Computed values

When Sn-site Ge (4-fold site) in hexagonal BaSn5 [P6/mmm, #191] (doped with 20% germanium) is calculated with DFT (PBEsol), the cell length a is 5.234 Å, the lattice parameter c is 7.047 Å, the average distance from the dopant site to its 4 nearest neighbors is 2.967 Å and the volume change per atom is -4.338 %.